SiO2(101) (α-cristobalite, 4.9 single silanols/nm²), band of the C-H stretch of CH bonded to two C and Ru (mixed with the antisymmetric C-H stretch of CH3 bonded to C; one mode per cell) at the reacting site after the step O-H* + Ru(EtCp)(dmpd) → O-Ru(dmpd)* + EtCpH (dmpd = 2,4-dimethylpentadienyl), supercell cross-section 1.6 nm² | rev-vdW-DF2 (remark: not checked against measurements; the product may have lower forms) | out-of-plane IR intensity per cell 7.2 km/mol
hydroxylated α-Al2O3(0001), with 15.3 bridging OH per nm², band of the C-C stretch of CH3 bonded to C (mixed with the C-C stretch of CH2 bonded to C and Si; one mode per cell) at the reacting site after the step O-H* + Si(nPr)Cl3 → O-Si(nPr)Cl2* + HCl, 1.4 nm² cell | DFT (PBEsol) (remark: not checked against measurements; the product may have lower forms) | out-of-plane IR intensity per cell 0.4 km/mol
hydroxylated monoclinic ZrO2(-111), with 4.5 bridging OH per nm², band of the Hf-O stretch of O bonded to Hf and three Zr (mixed with the Zr-O stretch of O bonded to Hf and three Zr; Zr-O stretch of O bonded to Hf and Zr; one mode per cell) at the reacting site before the step O-H* + O-HfCl3* → (O)2HfCl2* + HCl (earlier: HfCl4 binds at O-H and loses Cl as HCl), 1.3 nm² cell | DFT (PBEsol) (remark: not checked against measurements; less sure, as it couples to atoms that were held; rough, from few k-points) | infrared band strength per cell, summed over the two in-plane axes 200 km/mol
zinc-blende ZnS(110), with one H2S for each top Zn, a third of them split into SH and H, band of the S-H stretch of weakly hydrogen-bonded SH bonded to three Zn (one mode per cell) at the reacting site before the step S-H* + HfCl4 → S-HfCl3* + HCl, 1.2 nm² cell | DFT (PBEsol) (remark: not checked against measurements) | out-of-plane IR intensity per cell 6.6 km/mol
bare Ir(111), band of the umbrella of CH3 bonded to Si (3 modes per cell) at the reacting site after the step SiHMe3 → SiMe3* + H*, 1.0 nm² cell | rev-vdW-DF2 (remark: not checked against measurements; the product may have lower forms) | out-of-plane IR intensity per cell 2.8 km/mol
β-Si3N4(0001) with surface densities of 6.0 nm⁻² for NH2 and 6.0 nm⁻² for NH, band of the antisymmetric N-H stretch of NH2 bonded to Si (one mode per cell) at the reacting site after the step N-H* + Hf(NMe2)4 → N-Hf(NMe2)3* + HNMe2, supercell cross-section 1.5 nm² | r2SCAN+rVV10 (remark: not checked against measurements; the product may have lower forms) | out-of-plane IR intensity per cell 0.7 km/mol
4H-SiC(0001), with one H on each top Si atom, band of the antisymmetric deformation of CH3 bonded to N (mixed with the umbrella of CH3 bonded to N; 12 modes per cell) at the reacting site after the step Si-H* + Hf(NMe2)4 → Si-Hf(NMe2)3* + HNMe2, 1.0 nm² cell | r2SCAN+rVV10 (remark: not checked against measurements; the product may have lower forms) | out-of-plane IR intensity per cell 20 km/mol
otherwise H-terminated Si(110), band of the symmetric C-H stretch of CH3 bonded to Si (one mode per cell) at the reacting site after the step SiH3CH3(g) → SiH3* + CH3* (at two bonded surface atoms (bare Si and bare Si)), supercell cross-section 1.3 nm² | r2SCAN+rVV10 (remark: not checked against measurements; the product may have lower forms) | out-of-plane IR intensity per cell 2.2 km/mol
clean a-InGaZnO4, band of the umbrella of CH3 bonded to Al (one mode per cell) at the reacting site after the step AlMe2* → AlMe* + Me* (earlier: AlMe3 monomer dissociates at its bond to Me), supercell cross-section 1.2 nm² | DFT (PBEsol) (remark: not checked against measurements; one small patch, and a learned potential made the glass; the product may have lower forms) | out-of-plane IR intensity per cell 7.3 km/mol
clean Ge(100)-p(2×2) with buckled dimers, band of the Hf-N stretch of N bonded to two C, Ge and Hf (mixed with the skeletal bend at N bonded to two C, Ge and Hf; skeletal bend at Ge bonded to three Ge and N; one mode per cell) at the reacting site after the step Hf(NMe2)4 → Hf(NMe2)3* + NMe2*, supercell cross-section 1.3 nm² | r2SCAN+rVV10 (remark: not checked against measurements; the product may have lower forms) | out-of-plane IR intensity per cell 1.6 km/mol
bare Ru(0001), band of the rock of CH3 bonded to N (mixed with the antisymmetric N-C stretch of CH3 bonded to N; the 3rd highest in wavenumber of 3 such; 2 modes per cell) at the reacting site before the step NMe2* → MeN=CH2* + H* (earlier: NMe2 is adsorbed alone), 1.0 nm² cell | r2SCAN+rVV10 (remark: not checked against measurements) | out-of-plane IR intensity per cell 0.0 km/mol
(-111) facet of monoclinic HfO2 hydroxylated to 2.3 terminal and 2.3 bridging OH sites per nm², band of the Hf-O stretch of OH bonded to Hf (one mode per cell) at the reacting site before the step O-H* + SiCl4 → O-SiCl3* + HCl, supercell cross-section 1.3 nm² | rev-vdW-DF2 (remark: not checked against measurements; less sure, as it couples to atoms that were held) | out-of-plane IR intensity per cell 25 km/mol
adsorbate-free Mo(110), band of the antisymmetric C-H stretch of CH3 bonded to O (2 modes per cell) at the reacting site before the step OMe* + H* → MeOH (earlier: MeOH dissociates at a bond to H), supercell cross-section 1.1 nm² | rev-vdW-DF2 (remark: not checked against measurements) | out-of-plane IR intensity per cell 0.1 km/mol
(10-10) surface of AlN with one NH2 group bonded to each outermost aluminum and one hydrogen atom to each outermost nitrogen, band of the torsion of NH2 bonded to Al (mixed with the wag of NH2 bonded to Al; rock of NH2 bonded to Al; one mode per cell) at the reacting site before the step N-H* + HfCl4 → N-HfCl3* + HCl, supercell cross-section 0.9 nm² | rev-vdW-DF2 (remark: not checked against measurements; less sure, as it couples to atoms that were held) | out-of-plane IR intensity per cell 18 km/mol